{"compound": "a-InZnO (In:Zn = 5:1)", "system": "O atom (of a hydroxyl; neighbours In at 2.17 Å (which has 6 O), In at 2.17 Å (5 O), In at 2.18 Å (5 O); H at 1.048 Å; 1.05 Å from the defect) at interstitial H (charge -1; as a hydroxyl; nearest metals In at 2.7 Å, In at 2.8 Å, In at 2.8 Å, In at 2.8 Å and In at 2.9 Å)", "method": "r²SCAN ΔSCF", "remark": "a learned potential made the glass; metals trap two of the electrons, and in HSE06 such forms are almost never as stable as charge +1; includes a lasting rearrangement of the glass; without the cell's charged background, about 0.2 eV higher per unit of positive charge", "O 1s core-level binding energy shift relative to the O average in the defect-free film [eV]": 0.78}
{"compound": "bare GaN(10-10)", "system": "O atom (in C5H7O2; bonded to C, and to Ga of the surface; one of 2 alike) of reacted acetylacetone (enol) (split into C5H7O2 (on Ga) and H (on N)), coverage 1.01 per nm²", "method": "HSE06 ΔSCF on r²SCAN+rVV10 geometries", "remark": "not checked against measurements; other products may be lower", "O 1s core-level shift vs. C-bonded O in gaseous Hacac [eV]": -0.58}
{"compound": "amorphous oxide with a metal composition of In:Ga:Zn = 10:1:1", "system": "O atom (neighbours Ga at 1.88 Å (which has 4 O), In at 2.14 Å (5 O), In at 2.19 Å (6 O), In at 2.28 Å (5 O); 2.76 Å from the defect) at interstitial H (charge -1; as H on metal; nearest metals In at 1.8 Å, In at 2.1 Å, In at 2.9 Å, In at 2.9 Å and In at 3.2 Å)", "method": "HSE06 ΔSCF on r²SCAN geometries", "remark": "not checked against measurements; a learned potential made the glass; usually not the lowest form at this charge; without the cell's charged background, about 0.2 eV higher per unit of positive charge", "O 1s core-level binding energy shift relative to the O average in the defect-free film [eV]": 0.78}
{"compound": "amorphous oxide with a metal composition of In:Ga:Zn = 2:2:1", "system": "O atom (of a hydroxyl; neighbours Ga at 1.93 Å (which has 5 O), In at 2.19 Å (6 O); H at 1.001 Å; 1.0 Å from the defect) at interstitial H (charge -1; as a hydroxyl; nearest metals Ga at 2.3 Å, In at 2.5 Å, In at 2.7 Å, In at 2.9 Å and Zn at 3.2 Å)", "method": "r²SCAN ΔSCF", "remark": "a learned potential made the glass; metals trap two of the electrons, and in HSE06 such forms are almost never as stable as charge +1; without the cell's charged background, about 0.2 eV higher per unit of positive charge", "O 1s core-level binding energy shift relative to the O average in the defect-free film [eV]": 0.51}
{"compound": "a-InGaZnO₄ (cooling rate 3 K/ps)", "system": "O atom (of a hydroxyl; neighbours Zn at 2.05 Å (which has 5 O), Zn at 2.08 Å (5 O), In at 2.34 Å (5 O); H at 0.973 Å; 0.97 Å from the defect) at interstitial H (charge +1; as a hydroxyl; nearest metals Zn at 2.5 Å, Zn at 2.6 Å, In at 2.7 Å, Zn at 2.9 Å and Zn at 3.0 Å)", "method": "HSE06 ΔSCF on r²SCAN geometries", "remark": "a learned potential made the glass; without the cell's charged background, about 0.2 eV higher per unit of positive charge", "O 1s core-level binding energy shift relative to the O average in the defect-free film [eV]": 1.49}
{"compound": "amorphous In-Ga-Zn oxide (In:Ga:Zn = 2:1:1)", "system": "O atom (neighbours In at 2.15 Å (which has 6 O), In at 2.19 Å (6 O), In at 2.25 Å (6 O), In at 2.27 Å (6 O)), defect-free, quenched sample 3", "method": "r²SCAN ΔSCF", "remark": "not checked against measurements; a learned potential made the glass", "O 1s core-level binding energy shift relative to the O average in the defect-free film [eV]": -0.29}
{"compound": "Si2N2O", "space_group": "Cmc21", "system": "Sb on Si's site, charge +1, atom: O with 1 Si at 1.66 Å and 1 Sb at 1.87 Å, 1.9 Å from the defect", "method": "r²SCAN ΔSCF", "remark": "such values missed their lab check", "O 1s binding energy shift with respect to the pristine bulk [eV]": 0.89, "initial-state component of the oxygen 1s XPS chemical shift, referenced to the defect-free host [eV]": 1.56, "core-hole screening component of the oxygen 1s XPS chemical shift vs. the defect-free crystal [eV]": -0.67}
{"compound": "a-InGaO (In:Ga = 3:1)", "system": "O atom (neighbours In at 2.08 Å (which has 5 O), In at 2.08 Å (5 O), In at 2.13 Å (6 O)), undefected host, quenched structure no. 2", "method": "HSE06 ΔSCF on r²SCAN geometries", "remark": "not checked against measurements; a learned potential made the glass", "O 1s core-level binding energy shift relative to the O average in the defect-free film [eV]": 0.03}
{"compound": "bare (0001)-oriented ruthenium surface", "system": "O atom (in C9H9O3Ru; bonded to C; one of 3 alike) of the adsorbed product of the step Ru(dmbd)(CO)3 → C9H9O3Ru* + H* (Ru(dmbd)(CO)3 dissociates at a C-H bond of one of the diene's methyls; dmbd = 2,3-dimethylbutadiene), adsorbate coverage of 0.99 per nm²", "method": "PBEsol ΔSCF on r²SCAN+rVV10 geometries", "remark": "not checked against measurements; the product may have lower forms; a charge-transfer final state, so the main line may lie higher", "vacuum-referenced O 1s BE shift (WF of the adsorbate-free surface added) from O bound to C in Ru(DMBD)(CO)₃ vapor [eV]": -0.70}
{"compound": "clean C54-TiSi₂(001) slab", "system": "O atom (bonded to H and O, and to Ti of the surface) of intact adsorbed H2O2, adsorbate coverage of 0.64 per nm²", "method": "RPBE ΔSCF on r²SCAN+rVV10 geometries", "remark": "not checked against measurements; the thin slab distorts; the surface is metastable, as it has a lower form; at best metastable, as a reacted form is lower", "O 1s XPS chemical shift with respect to O bonded to H and O in H₂O₂ gas, with the work function of the surface before adsorption added [eV]": -4.15}
{"compound": "(001)-oriented monoclinic HfO₂ on amorphous SiO₂", "system": "O atom (bonded to 2 Hf at 1.92 to 1.95 Å with an angle of 159°; 2.7 Å from the defect's centre; 0.7 Å into the monoclinic HfO2 from the interface) at an O vacancy with added 2 H (charge 0; 1.2 Å into the monoclinic HfO2 from the interface) in a stack", "method": "PBEsol ΔSCF on HSE06 geometries", "remark": "atoms' shifts narrowly missed their lab check; one small model of the interface", "O 1s core-electron binding energy (CEBE) minus its mean inside the monoclinic HfO₂ without the defect [eV]": -0.45, "O 1s core-level shift in the initial-state approximation, referenced to the average over interior sites of defect-free m-HfO₂ [eV]": -0.47, "screening part of the O 1s XPS chemical shift, measured from the mean line position within the monoclinic HfO₂ with the defect absent [eV]": 0.02}
{"compound": "amorphous oxide with a metal composition of In:Ga:Zn = 5:1:6", "system": "O atom (neighbours Zn at 1.94 Å (which has 5 O), In at 2.04 Å (6 O), In at 2.18 Å (4 O); 3.98 Å from the defect) at an O vacancy (charge 0; the missing O was bonded to 2 In, 1 Ga and 1 Zn; nearest metals Ga at 1.6 Å, In at 1.8 Å, Zn at 2.3 Å, In at 2.7 Å and In at 3.5 Å)", "method": "HSE06 ΔSCF on r²SCAN geometries", "remark": "not checked against measurements; a learned potential made the glass", "O 1s core-level binding energy shift relative to the O average in the defect-free film [eV]": -0.35}
{"compound": "4H-silicon carbide", "space_group": "P6₃mc", "system": "oxygen at an interstitial site, 4H polytype, charge 0, on the C site with 4 Si at 1.88 to 1.90 Å, atom: O with 1 C at 1.41 Å and 2 Si at 1.59 to 2.00 Å, part of the defect", "method": "HSE06 ΔSCF on r²SCAN geometries", "remark": "such values missed their lab check", "O 1s BE shift referenced to the oxygen-on-carbon defect with charge +2 [eV]": -2.26}
{"compound": "bare (111)-oriented copper surface", "system": "O atom (bonded to C, and to Cu of the surface) of intact adsorbed benzaldehyde, adsorbate coverage of 1.14 per nm²", "method": "PBEsol ΔSCF on r²SCAN+rVV10 geometries", "remark": "not checked against measurements", "core-level O 1s binding-energy shift (relative to O bonded to C in gaseous benzaldehyde, after adding the adsorbate-free surface's work function) [eV]": -2.15}
{"compound": "amorphous oxide with a metal composition of In:Ga:Zn = 1:3:6", "system": "O atom (of a hydroxyl; neighbours Ga at 1.85 Å (which has 5 O), Ga at 2.04 Å (5 O); H at 0.982 Å; 0.98 Å from the defect) at interstitial H (charge +1; as a hydroxyl; nearest metals Zn at 2.4 Å, Ga at 2.4 Å, Ga at 2.5 Å, Ga at 2.5 Å and Zn at 2.6 Å)", "method": "r²SCAN ΔSCF", "remark": "a learned potential made the glass; includes a lasting rearrangement of the glass; without the cell's charged background, about 0.2 eV higher per unit of positive charge", "O 1s core-level binding energy shift relative to the O average in the defect-free film [eV]": 1.10}
{"compound": "a-GaZnO (Ga:Zn = 1:5)", "system": "O atom (neighbours Ga at 1.83 Å (which has 4 O), Zn at 1.95 Å (4 O), Zn at 2.04 Å (4 O), Zn at 2.10 Å (5 O)), undefected host, quenched structure no. 2", "method": "r²SCAN ΔSCF", "remark": "not checked against measurements; a learned potential made the glass", "O 1s core-level binding energy shift relative to the O average in the defect-free film [eV]": 0.12}
{"compound": "α-cristobalite SiO2(101) with 4.9 single silanols per nm²", "system": "O atom (in C2H6GaO3; bonded to 2 O) of the adsorbed product of the step O-GaMe2* + O3 → O-GaMe(CH2-OOOH)* (earlier: GaMe3 binds at O-H and loses Me as CH4), coverage 0.61 per nm²", "method": "HSE06 ΔSCF on r²SCAN+rVV10 geometries", "remark": "not checked against measurements; the product may have lower forms; less sure, as electrons probably drifted into a level that the hole pulls down", "core-level O 1s binding-energy shift (relative to O bonded to 2 O in gaseous O3) [eV]": -7.05}
{"compound": "Al-doped HfO₂/SiO₂ gate stack on Si(001)", "system": "O atom (bonded to 1 Si at 1.61 Å and 1 Hf at 1.93 Å with an angle of 156°; 1.5 Å into the amorphous SiO2 from the SiO2/HfO2 interface nearest the channel's upper face) in a stack", "method": "PBEsol ΔSCF on HSE06 geometries", "remark": "atoms' shifts narrowly missed their lab check; one small model of the interface; a final state kept from drawing electrons into an empty level", "shift in oxygen 1s binding energy from the average for atoms inside the amorphous SiO₂ layer atop the channel [eV]": -0.66, "initial-state contribution to the O 1s core-level shift relative to the mean line position inside the amorphous SiO₂ on the upper face of the channel [eV]": 0.02, "total minus initial-state O 1s core-level shift, both relative to the mean line inside the amorphous SiO₂ on the channel's upper face [eV]": -0.68}
{"compound": "clean NiAl(110) slab", "system": "O atom (bonded to C, and to Al of the surface) of intact adsorbed COS, adsorbate coverage of 1.08 per nm²", "method": "RPBE ΔSCF on r²SCAN+rVV10 geometries", "remark": "not checked against measurements; at best metastable, as a reacted form is lower", "chemical shift of the oxygen 1s binding energy relative to oxygen bonded to carbon in COS vapour, corrected by adding the work function of the adsorbate-free surface [eV]": -4.88}
{"compound": "amorphous Al2O3 on monolayer MoS2", "system": "O atom (bonded to 1 H at 0.95 Å and 2 Al at 1.77 to 1.98 Å; 3.0 Å from the defect's centre; 2.2 Å into the amorphous Al2O3 from the interface) at an O dangling bond (backed by one Al) with F in place of the O (charge 0; 0.8 Å into the amorphous Al2O3 from the interface) in a stack", "method": "PBEsol ΔSCF on HSE06+D3(BJ) geometries", "remark": "atoms' shifts narrowly missed their lab check; one small model of the interface", "O 1s XPS peak shift toward higher binding energy from the average position inside the amorphous Al₂O₃ before the defect is introduced [eV]": 1.48, "O 1s ΔBE (initial-state part, ref. mean BE inside a-Al₂O₃ without the defect) [eV]": 0.94, "final-state term in ΔEB(O 1s), taking the interior mean of the defect-free amorphous Al₂O₃ as zero [eV]": 0.54}
{"compound": "bare (111)-oriented aluminum surface", "system": "O atom (in CO; bonded to C) of the adsorbed product of the step Mo(CO)6 → Mo(CO)5* + CO*, adsorbate coverage of 0.91 per nm²", "method": "r²SCAN ΔSCF on r²SCAN+rVV10 geometries", "remark": "not checked against measurements; the product may have lower forms", "core-level shift (CLS) of O 1s, after addition of the surface's pre-adsorption work function, with respect to O bound to C in the free hexacarbonylmolybdenum(0) molecule [eV]": -3.04, "initial-state part of the O 1s shift (relative to O bonded to C in gaseous hexacarbonylmolybdenum, after adding the adsorbate-free surface's work function) [eV]": -0.04, "final-state (screening) part of the O 1s shift (relative to O bonded to C in gaseous hexacarbonylmolybdenum, after adding the adsorbate-free surface's work function) [eV]": -3.00}
{"compound": "amorphous Al2O3 between Ru(0001) electrodes", "system": "O atom (bonded to 3 Al at 1.78 to 1.97 Å and 1 Ru at 2.22 Å; 2.2 Å into the amorphous Al2O3 from the electrode's outer plane) in a stack", "method": "r²SCAN ΔSCF", "remark": "atoms' shifts narrowly missed their lab check; one small model of the interface; the stack has a lower, rebuilt form; the shift's zero is unsure by a few tenths of an eV", "O 1s core-level shift with respect to the mean binding energy in a-Al₂O₃ 3–5.5 Å from the metal [eV]": -0.29}
{"compound": "monoclinic HfO2(010) between TiN(001) electrodes with 3.7 more O per nm²", "system": "O atom (bonded to 1 Ti at 1.82 Å and 1 Hf at 1.95 Å with an angle of 119°; 1.9 Å into the monoclinic HfO2(010) from the electrode's outer plane) in a stack", "method": "PBEsol ΔSCF on r²SCAN geometries", "remark": "atoms' shifts narrowly missed their lab check; one small model of the interface; the shift's zero is unsure by a few tenths of an eV", "ΔEB(O 1s) relative to the m-HfO₂(010) average taken 3–5.5 Å from the metal electrode [eV]": -0.89, "initial-state component of the O 1s binding-energy shift, referenced to the average peak position in m-HfO₂(010) between 3 and 5.5 Å from the metal [eV]": -0.22, "screening-induced part of the O 1s BE shift (total minus initial-state) relative to the mean line 3 to 5.5 Å from the metal in monoclinic HfO₂(010) [eV]": -0.67}
{"compound": "bare Rh(111)", "system": "O atom (in OS; bonded to S) of reacted SOCl2 (split into OS (on Rh) and 2 × Cl (on Rh)), coverage 1.01 per nm²", "method": "r²SCAN ΔSCF on r²SCAN+rVV10 geometries", "remark": "not checked against measurements; other products may be lower", "chemical shift of the oxygen 1s binding energy relative to oxygen bonded to sulfur in SOCl₂ vapour, corrected by adding the work function of the adsorbate-free surface [eV]": -4.19, "O 1s initial-state shift vs. S-bound O in SOCl₂(g), adsorbate-free surface work function added [eV]": -0.76, "final-state contribution to the O 1s core-level shift relative to O bonded to S in gas-phase SOCl₂, with the work function of the adsorbate-free surface added [eV]": -3.43}